Computed values

tetragonal Mg4PdCu [I422, no. 97], spin-orbit: if heavy
functional: r2SCAN meta-GGA
electrical resistivity due to phonon scattering at 300 K in the direction of highest conductivity (r²SCAN plus any spin-orbit coupling correction): 5.69 μΩ-cm
ρ_max/ρ_min over directions (r2SCAN, SOC-corrected where applicable): 1.33
phonon-limited resistivity at 77 K from the Ziman formula (r2SCAN, including any spin-orbit correction): 0.96 μΩ-cm
temperature coefficient of the phonon-limited resistivity at 300 K (r2SCAN, with any spin-orbit correction): 0.365 % per K
Drude scattering time τ at 300 K: 17.4 fs
unscreened plasma frequency ω_p from the r²SCAN functional: 6.73 eV

triclinic AlVO4 [P-1, no. 2]
functional: r2SCAN meta-GGA
r2SCAN-calculated ε_inf: 3.61